Formula; System; Theory; Remark; Log10 of the uptake rate on oxidised TiN over that on SiO2 (150 °C); Log10 of the uptake rate on oxidised TiN over that on SiO2 (250 °C); Log10 of the uptake rate on oxidised TiN over that on SiO2 (350 °C)
TiN(111), with a full layer of O in the places of the next N, and H on one O in three versus amorphous SiO2 with 4.1 OH per nm²; "initial uptake of HfCl4 after the inhibitor bis(dimethylamino)dimethylsilane (100 Pa; a layer with a one-molecule gap in each cell wherever it stays), precursor at 10 Pa"; transition-state theory on optB88-vdW//r2SCAN+rVV10 (no better than guessing on published processes); "r2SCAN+rVV10 missed its lab check on sticking probabilities; first steps on ideal surfaces, not a film's selectivity; one patch of a glass that a learned potential made; the slab has a lower form; this approach missed its lab check on selectivity; uptake on SiO2 may be too high; uptake on oxidised TiN is rough"; 0.1; 0.5; 1.0